First-principles data

1. adsorbed CH2CCH on Ni–Si-terminated NiSi(010) (lattice constants ordered b < a < c): RPBE//rev-vdW-DF2 (remark: the same calculation in rev-vdW-DF2 missed its lab check) formation energy relative to CH4(g) and H2(g) 3.56 eV
2. AlCl2 adsorbed on Cu(111): r2SCAN+rVV10//rev-vdW-DF2 (remark: the same calculation in rev-vdW-DF2 missed its lab check) formation energy relative to Al(s), HCl(g) and H2(g) -3.33 eV
3. one H trapped in an O vacancy in amorphous In2O3, averaged across sites, EF at the CBM, relative to half the O2 and half the H2 energies: HISS (remark: a learned potential made the glass; not checked against measurements; only 7 of 21 sites gave a value; some of its traps are shallow in r2SCAN, and may ionise in a larger cell) defect formation energy, q = -1 4.80 eV
4. Ru* on Ru(0001) in the presence of 5.9 preadsorbed I* per nm², simulation cell of 1.02 nm² in the surface plane: rev-vdW-DF2 (remark: this method missed its lab check on clean surfaces) formation energy with solid elemental Ru as reference 1.51 eV, adsorption energy difference from the bare surface (positive if weaker) 0.17 eV
5. NHN adsorbed on the Mo (110) facet: optB88-vdW//rev-vdW-DF2 (remark: the same calculation in rev-vdW-DF2 missed its lab check) formation energy relative to NH3(g) and H2(g) -0.29 eV
6. O interstitial in amorphous In-Ga-Zn-O (In:Ga:Zn = 2:1:3), at a site where it rests at charge 0 as a peroxide ion, with O bonded to Zn at 1.95 Å, Zn at 2.13 Å, In at 2.24 Å, and O bonded to Zn at 2.02 Å, Ga at 2.16 Å, Zn at 2.47 Å, Fermi level at the conduction band minimum, against ½O2: DFT-r2SCAN (remark: a learned potential made the glass; not checked against measurements, and a related check on crystals missed; a single hole may be bound too weakly; one site in one model; a lower form of another sort isn't counted) defect formation energy, q = -1 0.64 eV
7. CH2C(CH2)NCHC adsorbed on Si-terminated NiSi2(111): RPBE//rev-vdW-DF2 (remark: the same calculation in rev-vdW-DF2 missed its lab check) energy of formation from CH4(g), NH3(g) and H2(g) 7.97 eV
8. O vacancy close to the GaN(0001)/Al2O3 interface, 2.9 Å from the N-face GaN (000-1) interface (interface 2) into the amorphous Al2O3, bonded to 3 Al, EF at the GaN VBM, O2-molecule reservoir: DFT-r2SCAN (remark: one site in one model; not checked against measurements) formation energy (q = +1) 5.16 eV, formation energy (q = 0) 6.00 eV
9. additional H adatom on Rh(111) already carrying 11.9 H atoms/nm², simulation cell of 1.01 nm² in the surface plane: rev-vdW-DF2 (remark: this method missed its lab check on clean surfaces) reaction energy of formation from gaseous H2 -0.47 eV, adsorption energy difference from the bare surface (positive if weaker) 0.05 eV
10. fluorine substituting for oxygen in amorphous indium zinc oxide with In:Zn = 1:3, on a fourfold O site with Zn (1.99, 2.02 Å) and In (2.13, 2.30 Å) neighbors in the pristine host, Fermi energy at the conduction band edge, with respect to ½F2 and ½O2: DD-PBE0 (remark: a learned potential made the glass; not checked against measurements; one site in one model) defect formation energy, q = +1 -0.34 eV, defect formation energy, q = -1 0.54 eV
11. Ru(Me-amd)2(CO) adsorbed on Ru/Si-terminated CsCl-type RuSi(110), Me-amd: N,N'-dimethylacetamidinate: optB88-vdW//rev-vdW-DF2 (remark: the same calculation in rev-vdW-DF2 missed its lab check) formation energy relative to Ru(s), CH4(g), NH3(g), H2O(g) and H2(g) 8.00 eV
12. CHNC adsorbed on Sc/Si-terminated ScSi(010) (axes c < a < b): rev-vdW-DF2 (remark: this method missed its lab check; the program warned about an electronic state) energy of formation from CH4(g), NH3(g) and H2(g) 3.60 eV
13. Al(CH3CH(CH2)CH3)Cl fragment adsorbed on the (110) surface of CoAl terminated by both aluminum and cobalt: rev-vdW-DF2 (remark: this method missed its lab check) energy of formation from Al(s), CH4(g), HCl(g) and H2(g) -0.45 eV
14. V_O near the interfaces of a HfO2/SiO2 bilayer on Si(110), 1.0 Å into the amorphous SiO2 from interface 2, the first interface of SiO2 with HfO2, at a site bonded to 2 Hf + 1 Si, Fermi level at the VBM of Si, against O2 molecules: HISS (remark: one site in one model; includes a wider rearrangement of the stack; not checked against measurements) formation energy (q = +2) 5.40 eV
15. vacant O site near the boundary between non-crystalline HfO2 and non-crystalline InGaZn4O7, interface 1, depth 0.2 Å into a-HfO2, CN(Hf) = 2, CN(Zn) = 1, Fermi energy at the a-InGaZn4O7 VBM, molecular O2 as reference: DFT-r2SCAN (remark: one site in one model; the defect moves or rebonds away from this site; a lower structure may be missing; not checked against measurements) formation energy (q = +2) -1.29 eV
16. O_i defect in amorphous In-Zn oxide, cation ratio In:Zn = 2:1, at a site where it rests at charge 0 as a peroxide ion, with O bonded to In at 2.21 Å, In at 2.27 Å, In at 2.27 Å, and O bonded to In at 2.09 Å, In at 2.36 Å, In at 2.64 Å, Fermi level at the conduction band minimum, against ½O2: HSE06 (relaxed in HSE06) (remark: a learned potential made the glass; not checked against measurements, and a related check on crystals missed; one site in one model) defect formation energy, q = 0 0.97 eV, defect formation energy, q = -1 0.57 eV, defect formation energy, q = -2 -0.58 eV
17. CHNH2 adsorbed on the Al-terminated Al3Ta(110) surface: rev-vdW-DF2 (remark: this method missed its lab check) energy of formation from CH4(g), NH3(g) and H2(g) 1.30 eV
18. +2 charged peroxide defect (self-trapped holes) in amorphous indium gallium zinc oxide (In:Ga:Zn = 4:1:1), on atoms within a few Å of an O site at the top of the valence band, originally bonded to Zn at 2.01 Å, Zn at 2.02 Å, In at 2.13 Å, In at 2.27 Å, Fermi level at the conduction band minimum, against the perfect film: DFT-r2SCAN (remark: a learned potential made the glass; not checked against measurements, and a related check on crystals missed; one site in one model) defect formation energy, q = +2 1.99 eV
19. Ta(CH3)2Cl2 on N-terminated ε-TaN(10-11): optB88-vdW//rev-vdW-DF2 (remark: the same calculation in rev-vdW-DF2 missed its lab check; some starts fell apart, so it may be short-lived) energy of formation from Ta(s), CH4(g), HCl(g) and H2(g) -3.62 eV
20. nitrogen substituting for oxygen in amorphous indium gallium oxide with In:Ga = 1:1, O site, pre-defect bonds 1.88/1.90 Å to Ga and 2.18 Å to In, EF = EC, vs. ½N2 and ½O2: HSE06 (relaxed in HSE06) (remark: a learned potential made the glass; not checked against measurements, and a related check on crystals missed; one site in one model; may include the glass's own relaxation) defect formation energy, q = +1 4.89 eV, defect formation energy, q = 0 4.59 eV, defect formation energy, q = -1 3.46 eV
21. Ti(NH2)Br on the N/Ti-terminated (100) surface of TiN: optB88-vdW//rev-vdW-DF2 (remark: the same calculation in rev-vdW-DF2 missed its lab check) energy of formation from Ti(s), HBr(g), NH3(g) and H2(g) -3.16 eV
22. SiCl2N(CH3)2 adsorbed on Si-terminated t-WSi2(112): RPBE//rev-vdW-DF2 (remark: the same calculation in rev-vdW-DF2 missed its lab check) E_f vs. CH4(g), NH3(g), SiH4(g), HCl(g) and H2(g) 0.12 eV
23. CH3N(CH)CH2 on the Al/Ir-terminated (110) surface of IrAl: r2SCAN+rVV10//rev-vdW-DF2 (remark: the same calculation in rev-vdW-DF2 missed its lab check) energy of formation from CH4(g), NH3(g) and H2(g) 2.65 eV
24. C vacancy near the interface of SiO2 on 4H-SiC(11-20), 0.8 Å into the 4H-SiC from interface 2, at a site bonded to 1 O + 3 Si, Fermi level at the VBM of 4H-SiC, against graphite: DFT-HSE06 (remark: one site in one model; the defect moves or rebonds away from this site; not checked against measurements) formation energy (q = +2) -4.36 eV, formation energy (q = +1) -1.99 eV